Computed values

Pb3SnSe3Te (R3m), -1% biaxial strain in the (0001) plane
functional: PET-OMat-S (machine-learned potential)
remark: without LO-TO splitting
highest optical phonon frequency at Γ: 152 cm⁻¹

Hf3VC4 (Pm-3m)
functional: PET-OMAD-S (machine-learned potential)
remark: without LO-TO splitting
highest optical phonon frequency at Γ: 611 cm⁻¹

Ir4Bi4TeSe3 (R3)
functional: HISS
remark: without LO-TO splitting
highest optical phonon frequency at Γ: 228 cm⁻¹

AlGaSe5 (I-4), at 2 GPa
functional: PBEsol+D3(BJ)
remark: without LO-TO splitting
highest optical phonon frequency at Γ: 384 cm⁻¹

AuBiS2 (R-3m), +1.5% biaxial strain in the (0001) plane, other dimensions held
functional: WC
remark: without LO-TO splitting
highest optical phonon frequency at Γ: 377 cm⁻¹

BaSrLi (I4mm)
functional: HSE06
remark: without LO-TO splitting
highest optical phonon frequency at Γ: 215 cm⁻¹

TaNiAs (P63/mmc)
functional: HSE12s
remark: without LO-TO splitting
highest optical phonon frequency at Γ: 360 cm⁻¹

ordered Nb0.125Ta0.875 (P4/mmm)
functional: HSE06
remark: without LO-TO splitting
highest optical phonon frequency at Γ: 194 cm⁻¹

NaK3TiS4 (P-43m)
functional: r2SCAN
remark: without LO-TO splitting
highest optical phonon frequency at Γ: 401 cm⁻¹

ZrPt2Ag (I4/mmm)
functional: PET-OMat-S (machine-learned potential)
remark: without LO-TO splitting
highest optical phonon frequency at Γ: 193 cm⁻¹

Sr3S2Se (P-3m1)
functional: r2SCAN
remark: without LO-TO splitting
highest optical phonon frequency at Γ: 259 cm⁻¹

Ba4ZnCd (Cmmm), -3% biaxial strain in the (001) plane
functional: r2SCAN
remark: without LO-TO splitting
highest optical phonon frequency at Γ: 105 cm⁻¹

Mg3Y6Al2In (Immm)
functional: r2SCAN
remark: without LO-TO splitting
highest optical phonon frequency at Γ: 253 cm⁻¹

Fr2CsK3Cl6 (C2/m), on the lattice of Fr2CsK3Br6
functional: PBEsol
remark: without LO-TO splitting
highest optical phonon frequency at Γ: 120 cm⁻¹

Sc2NbAlC (P4/mmm)
functional: MACE-MPA-0 (machine-learned potential)
remark: without LO-TO splitting
highest optical phonon frequency at Γ: 399 cm⁻¹

ZnPd2Cu (Fm-3m), +0.8% biaxial strain in the (110) plane
functional: r2SCAN
remark: without LO-TO splitting
highest optical phonon frequency at Γ: 212 cm⁻¹